Calculated properties

- IrPtNiSi₃ (space group R3m): PET-OMat-S (machine-learned potential) frequency of the lowest Γ-point optical mode (negative values denote imaginary frequencies) 73.99 1/cm
- Ca₆SnSe₂S₆ (space group Fm3̄m): rev-vdW-DF2 ΔH_f -1.89 eV per atom
- KGaTe₂ (space group I4̄2d): PET-OMat-S+D3(BJ) (machine-learned potential) (remark: without LO-TO splitting) highest-frequency Γ mode without LO–TO splitting 214 1/cm
- Li₄RaSb₂ (space group R3̄m), +1% (0001) biaxial strain: HSE06 out-of-plane strain ε_⊥ for the (0001) orientation -0.258 %
- V₃W₅ (space group Im3̄m), (110) biaxial strain, ε_∥ = +1.5%, ε_⊥ = 0: PET-OMat-S (machine-learned potential) frequency of the lowest Γ-point optical mode (negative values denote imaginary frequencies) 135.0 1/cm
- Sc₂P (space group P4/nmm): PET-MAD-S 1.6 (machine-learned potential) ΔH_f -1.15 eV per atom
- InAl₅P₆ (space group C222): GFN1-xTB (tight binding) elastic-constant Debye temperature T_D 413.6 K
- CsCO₃ (space group R3̄c): GGA-PBEsol incompressibility 13 GPa
- Ti6Si2C (space group P-62m): MACE-MPA-0 (machine-learned potential) ΔH_f -0.63 eV per atom
- NbOCl₂Br (space group C2/m), P = 8 GPa: PET-OMat-S+D3(BJ) (machine-learned potential) cell volume per atom 19.4 Å³/atom
- RbBaF₃ (space group R3c): r²SCAN ΔH_f -3.58 eV per atom
- AlIn₃P₃Sb (space group Pm), uniaxial ε_[100] = +2.4%, ε_⊥ = 0: r²SCAN frequency of the lowest Γ-point optical mode (negative values denote imaginary frequencies) 49.12 1/cm